Crystal  Space group  Case  Method  Remark  Result
CH3C(C)CH2 surface species on an Al3Ti(110) slab with aluminum termination  -  -  rev-vdW-DF2  -  net charge of the adsorbed species by Bader analysis -2.14 e; adsorption-induced work function shift Δφ for a surface area of 1.4 nm² per adsorbate -0.27 eV; highest harmonic vibrational frequency of the adsorbate 3019 1/cm
MoOCl2(OH2)⁺ formation from gas-phase MoO2Cl2(OH2) (e⁻ + MoO2Cl2(OH2) → MoOCl2(OH2)⁺ + O + 2e⁻)  -  -  ωB97M-V//ωB97X-D3(BJ)  not checked against measurements  thermodynamic threshold (T = 0 K) 13.40 eV
Si substituting for Ru at the Σ7 (321)[-111] symmetric tilt grain boundary in CsCl-type RuAl  -  one solute atom per 1.00 nm²  RPBE  not checked against measurements  Rice-Wang strengthening energy per solute atom (positive = strengthening, negative = embrittling), solute in its most stable site on either fracture surface -1.52 eV
Si(100)-(2×1):H with one H per dimer atom  -  etch step (*Si)2(*SiH)SiF + HF(g) + H2O(g) → (*Si)(*SiH)SiF2 + *SiH + H2O(g) (HF breaking the Si-Si back bond, with H2O as the proton's relay; biaxially strained by -2%), 1.14 nm² surface cell  r2SCAN+rVV10  -  change in perpendicular dipole moment per cell from the starting surface to the end of the step (positive towards the vacuum, any evolved gas removed) -0.10 e Å
α-quartz silica  P3221  vacancy on the oxygen sublattice, charge +1, spin 1/2, about C1 symmetry, nucleus: O with 2 Si at 1.61 Å, 3.58 Å from the atom with the most spin  r2SCAN on HSE06 geometries  this charge is never the stable one; in a test radical the isotropic part was over 25% off the all-electron value  Fermi contact hyperfine coupling a_iso of ¹⁷O -4.03 MHz; ¹⁷O anisotropic HFCC A_aniso (A∥ = A_iso + 2A_aniso) -0.76 MHz
reaction NbF5(g) + 2 SiCl4(g) + 13/2 H2(g) → NbSi2(s) + 8 HCl(g) + 5 HF(g)  -  -  rev-vdW-DF2  this method missed its lab check, putting depositions too far uphill  electronic contribution to the reaction energy 8.99 eV; Gibbs free energy of reaction at 200 °C and 1 bar partial pressure of each gas 6.68 eV; Gibbs free energy of reaction at 300 °C and 1 bar partial pressure of each gas 6.13 eV; Gibbs free energy of reaction at 400 °C and 1 bar partial pressure of each gas 5.59 eV
Pca2_1 ZrO2 (111) slab in vacuum (5 cation layers)  -  c as the polar axis, uptake of 1 H2O per surface plus transfer of 1 H⁺ from the positive to the negative surface, cell area 46 Å²  r2SCAN+rVV10  not checked against measurements  average M–OH distance for OH bridging 2 metal centers on the P− side 2.19 Å; mean Bader charge on OH bonded to 2 cations at the negative polar face -0.70 e
corundum (alumina)  -  oxygen-gallium pair (O(i)–Ga(Al)), charge 0, C1 symmetry, atom: the defect's O, with 1 O and 2 Al as neighbours  r2SCAN  -  maximum eigenvalue of the atom's 3×3 on-site Hessian block (all other atoms frozen) 34.3 eV/Å²; middle eigenvalue of the on-site force-constant matrix with all other atoms held fixed 17.2 eV/Å²; smallest eigenvalue of the on-site force-constant matrix with all other atoms held fixed 10.9 eV/Å²
elementary step cyclo[C(C(CH2)(CH3))CHCHC(CH2)CHCH]* + O* -> cyclo[C(C(CH)(CH3))CHCHC(CH2)CHCH]* + OH* on the Ru(0001) surface  -  -  optB88-vdW//rev-vdW-DF2  the same calculation in rev-vdW-DF2 missed its lab check  E_act vs. separately adsorbed reactants 1.58 eV
bare Cu(111) versus AlN(0001), with NH2 on three in four of the top Al atoms and NH3 on the rest  -  initial uptake of tetrakis(tert-butoxo)hafnium with no inhibitor, precursor at 10 Pa  transition-state theory on rev-vdW-DF2//r2SCAN+rVV10 (no better than guessing on published processes)  this method missed its lab check on sticking probabilities; first steps on ideal surfaces, not a film's selectivity; this approach missed its lab check on selectivity  orders of magnitude by which uptake on Cu(111) is faster than on AlN at 150 °C 10.8
tetragonal (P42/nmc) HfO2 with Al on 12.5% of the cation sites and compensating vacancies on 3.12% of the O sites, with the dopants filling adjacent cation planes in turn, normal to the polar phase's a axis  -  unstrained Hf28Al4O62 supercell  r2SCAN+rVV10  this method missed its lab check; the tetragonal cell is distorted, and is tetragonal only on average  ΔE relative to the polar Pca2_1 phase 9.8 meV per formula unit
bare Cu(111) surface  -  bis(ethylcyclopentadienyl)ruthenium adsorbed on a full inhibitor layer of ethanethiol (bound by EtSH → C2H5S* + ½ H2; 6.1 per nm²), less one molecule per cell,, 1.48 nm² supercell  transition-state theory on r2SCAN+rVV10  not checked against measurements; with estimated vibrations  Arrhenius E_des for intact molecular desorption at 250 °C 0.67 eV; log10 A (s⁻¹), molecular desorption, 250 °C 18.2; log10 of the molecular desorption rate constant in s⁻¹ at 150 °C 10.2; log10 of the molecular desorption rate constant in s⁻¹ at 250 °C 11.8; log10 of the molecular desorption rate constant in s⁻¹ at 350 °C 12.8
orthorhombic Hf0.5Zr0.5O2 thin film between (111)-oriented TiN electrodes  -  model's 3 Ti atoms bonded to three N and three O in the electrode in a stack  PBEsol on r2SCAN geometries  atoms' shifts narrowly missed their lab check; one small model of the interface; the stack's own moments are left out  mean Ti 2p XPS binding-energy shift (initial-state approximation, referenced to the mean line position inside the electrode) 0.02 eV; minimum initial-state ΔE_B(Ti 2p) relative to the mean E_B inside the electrode 0.01 eV; maximum initial-state Ti 2p binding energy minus the mean value inside the electrode 0.04 eV
bare (001) face of TiSi2 in the C54 structure (Strukturbericht notation)  -  reaction MoO2Cl2 → MoO2Cl* + Cl* at a full inhibitor layer of acetic acid (bound by AcOH → C2H3O2* + H*; 3.2 per nm²), less one molecule per cell,, 1.57 nm² supercell  optB88-vdW//r2SCAN+rVV10  not checked against measurements; its electronic state is in doubt; the slab has a lower form  ΔE_TS (vs. separated reactants) -2.96 eV; reaction energy before product desorption, relative to the separated reactants -3.21 eV
amorphous multicomponent oxide with In, Ga and Zn cations in a mole ratio of 3:1:2  -  Zn atom (neighbours O at 1.92, 2.00, 2.05 and 2.05 Å; H at 1.90 Å; nearest metal Ga at 3.00 Å; 1.9 Å from the defect) at interstitial H (charge 0; as H on metal; nearest metals Zn at 1.9 Å, In at 2.1 Å, In at 2.4 Å, Zn at 2.8 Å and In at 3.3 Å)  HSE06 on r2SCAN geometries  a learned potential made the glass; the structure isn't a minimum in HSE06; this form is never the stable one in HSE06  s-orbital spin population in the atom's PAW sphere -0.006 electrons; p contribution to the atom's net spin in its projector augmented-wave (PAW) sphere -0.005 electrons; d spin density integrated over the atom's PAW sphere 0.042 electrons
AlMe3 adsorbed on 4H-SiC(000-1), with one H on each top C atom  -  coverage 1.02 per nm², intact  r2SCAN+rVV10  -  surface deformation energy 0.00 eV; energy cost of distorting the adsorbate from its free geometry to its adsorbed geometry 0.01 eV; E_int between the deformed adsorbate and surface -0.46 eV; nonlocal vdW term of the adsorption energy -0.31 eV
indium solute at the Σ3[1-10](111) symmetrical tilt grain boundary in body-centered cubic molybdenum  -  Γ = 1/0.69 atoms/nm²  RPBE  only its sign in r2SCAN was checked against measurements  change in Griffith work of interfacial separation per solute atom (Rice-Wang, negative if embrittling), solute kept at the site where cleavage finds it -1.19 eV
tantalum rhodium germanide (TaRhGe)  Pnma  geometry optimized at the r²SCAN level, axis convention b < a < c  r2SCAN + spin-orbit coupling  -  specific Sharvin conductance, (001) plane 0.0927 ×10¹⁵ S/m²; specific Sharvin conductance, (100) plane 0.113 ×10¹⁵ S/m²; specific Sharvin conductance, (010) plane 0.121 ×10¹⁵ S/m²; specific Sharvin conductance, (110) plane 0.120 ×10¹⁵ S/m²; specific Sharvin conductance, (101) plane 0.102 ×10¹⁵ S/m²; specific Sharvin conductance, (011) plane 0.115 ×10¹⁵ S/m²
amorphous Ga-Zn oxide (Ga:Zn = 1:2)  -  O atom (bonded to 1 Ga and 2 Zn; 3.02 Å from the defect) at interstitial H (charge -1; as H on metal; nearest metals Ga at 1.5 Å, Zn at 2.2 Å, Zn at 2.3 Å, Zn at 2.9 Å and Zn at 3.4 Å)  LAK on r2SCAN geometries  such values missed their lab check; a learned potential made the glass; usually not the lowest form at this charge  ¹⁷O quadrupole coupling C_Q (eQV_zz/h) -3.47 MHz
extra Li atom in hydrogenated amorphous silicon carbide (SiC:H) with 42% H  -  E_F = (E_VBM + E_CBM)/2  PBEsol on r2SCAN geometries  not checked against measurements; the glass is a bond-switching model  q of the most stable charge state 1 e
amorphous TiO2 with 4.1 OH per nm²  -  reaction C6H11O* + H* → C6H12O at a full inhibitor layer of 3-hexyne (bound by hexyne + H* → C6H11*; 2.7 per nm²), 1.46 nm² cell  transition-state theory on r2SCAN+rVV10  this method missed its lab check on layers' densities and losses; one patch of a glass that a learned potential made; the loss may only thin the layer  log10 of the site-normalised net rate (s⁻¹) at 150 °C, parallel reactions not considered -4.7; log10 of the site-normalised net rate (s⁻¹) at 250 °C, parallel reactions not considered -0.1; log10 of the site-normalised net rate (s⁻¹) at 350 °C, parallel reactions not considered 3.0; log10 of the site-normalised net rate (s⁻¹) at 450 °C, parallel reactions not considered 5.2
two-atom system of uncharged Kr and Tc in free space  -  lowest state found, referenced to the free atoms  scalar-relativistic CCSD(T)  not checked against measurements; less sure, as one determinant describes the pair poorly  interaction energy at a separation of 2 Å 4.102 eV
extra Ti atom at an interstitial site inside free-standing monolayer InSe  -  -  HSE06  the same atoms are lower as another defect; such sites, shapes and spins missed their lab check  total spin magnetization for charge state +2 2 μB; Ti–Se bond length to the nearest neighbor (q = +2) 2.48 Å; Bader (QTAIM) charge of the Ti atom, q = +2 1.08 e; total spin magnetization for charge state +1 3 μB; Ti–Se bond length to the nearest neighbor (q = +1) 2.43 Å; Bader (QTAIM) charge of the Ti atom, q = +1 0.94 e
clean AlN(10-10) with adsorbed HBr  -  molecularly adsorbed at 1.08 per nm²  ωB97M-V//r2SCAN+rVV10  not checked against measurements; at best metastable, as a reacted form is lower in r2SCAN+rVV10  adsorption energy E_ads (negative = exothermic) -0.73 eV